Computed values

Calculations on Sr2AgAu6Ga [C2/m] with r²SCAN yield a CIELAB lightness of 83, an a* coordinate in CIELAB color space of -2, a CIE 1976 b* coordinate of 4 and a CIELAB chroma C* of 4.

Calculations on ZrIrB4 [Pbam] with r²SCAN yield a smallest boron–boron separation d_min of 1.69 Å, a distance between the nearest iridium and boron atoms of 2.21 Å and a distance between the nearest zirconium and boron atoms of 2.55 Å.